Simulation summary

Fe4IrNi7 (#2)
functional: r2SCAN
electronic density of states at the Fermi level N(E_F): 0.76 per eV per atom

Ca2N4RbRe (#31)
functional: r2SCAN
Rb 4p electron count per atom (filled states): 6.0
occupied Rb 4p band center relative to the valence band maximum: -10.32 eV
Re 5d electron count per atom (filled states): 4.3
occupied Re 5d band center relative to the valence band maximum: -3.77 eV
N 2p electron count per atom (filled states): 4.4
occupied N 2p band center relative to the valence band maximum: -1.77 eV